Compound, Case, Method, Remark, Result
"O-site vacancy in amorphous quaternary In–Ga–Zn–O, In:Ga:Zn = 3:2:1", 174-atom sample no. 3, r2SCAN, a learned potential made the glass; not checked against measurements; corrected for the glass's own relaxation, "long-range migration enthalpy Em from the ground-state site, q = +2 1.01 eV"
H interstitial in amorphous In-Zn-O (In:Zn = 1:3), 153-atom sample no. 4, r2SCAN, "a learned potential made the glass; the activation energy is too high, to judge by measurements", "long-range migration enthalpy Em from the ground-state site, q = +1 1.06 eV"
H interstitial in amorphous In-Zn-O (In:Zn = 1:1), 162-atom sample no. 6, HISS, "a learned potential made the glass; the activation energy is too high, to judge by measurements; the highest saddle's energy is only estimated", "long-range migration enthalpy Em from the ground-state site, q = +1 1.20 eV"
oxygen vacancy (V_O) in amorphous InGaZnO4 quenched at 3 K/ps, 168-atom sample no. 1, HSE06, a learned potential made the glass; not checked against measurements; the highest saddle's energy is only estimated, "long-range migration enthalpy Em from the ground-state site, q = +2 1.55 eV"
"V_O defect in amorphous Ga-Zn oxide, Ga/Zn = 2/1", 168-atom sample no. 8, HSE06, a learned potential made the glass; not checked against measurements; corrected for the glass's own relaxation, "long-range migration enthalpy Em from the ground-state site, q = +2 1.49 eV"
"V_O defect in amorphous In-Ga oxide, In/Ga = 1/5", 180-atom sample no. 8, HSE06, a learned potential made the glass; not checked against measurements, "long-range migration enthalpy Em from the ground-state site, q = +2 1.58 eV"
interstitial H in amorphous Ga-Zn oxide (Ga:Zn = 5:1), 174-atom sample no. 3, DD-PBE0, "a learned potential made the glass; the activation energy is too high, to judge by measurements", "long-range migration enthalpy Em from the ground-state site, q = +1 1.50 eV"
interstitial H in amorphous In-Ga-Zn oxide (In:Ga:Zn = 2:1:3), 162-atom sample no. 5, HSE06 (relaxed in HSE06), "a learned potential made the glass; the activation energy is too high, to judge by measurements", "long-range migration enthalpy Em from the ground-state site, q = +1 1.54 eV"
an O vacancy in amorphous In-Ga-Zn oxide (In:Ga:Zn = 2:1:1), 171-atom sample no. 6, r2SCAN, a learned potential made the glass; not checked against measurements, "long-range migration enthalpy Em from the ground-state site, q = +2 1.08 eV"
interstitial H in a non-crystalline In-Ga-Zn mixed oxide (In:Ga:Zn = 4:1:1 by moles of metal), 174-atom sample no. 7, HISS, "a learned potential made the glass; the activation energy is too high, to judge by measurements; corrected for the glass's own relaxation", "long-range migration enthalpy Em from the ground-state site, q = +1 1.25 eV"
interstitial H in a non-crystalline In-Ga-Zn mixed oxide (In:Ga:Zn = 1:3:2 by moles of metal), mean over samples, HISS, "a learned potential made the glass; the activation energy is too high, to judge by measurements", "long-range migration enthalpy Em from the ground-state site, q = +1 1.47 eV"
interstitial H in a non-crystalline In-Ga-Zn mixed oxide (In:Ga:Zn = 10:1:1 by moles of metal), 177-atom sample no. 1, DD-PBE0, "a learned potential made the glass; the activation energy is too high, to judge by measurements; the highest saddle's energy is only estimated", "long-range migration enthalpy Em from the ground-state site, q = +1 1.74 eV"